DFT results

PBEsol on r²SCAN+rVV10 geometries gives a suspended 6-cation-layer-thick TiO<sub>2</sub> membrane cut parallel to the (001) plane of anatase (I41/amd) (8 adsorbed H<sub>2</sub>O per face in a 2×2 cell (57 Å²)) (remark: not checked against measurements; these methods wrongly put other TiO2 phases below rutile) an energy relative to the bulk rutile (P42/mnm) phase and free H2O at 0 K of -342.2 meV per cation and an energy of the crystal that it was cut from relative to the bulk rutile (P42/mnm) phase of -63.4 meV per cation.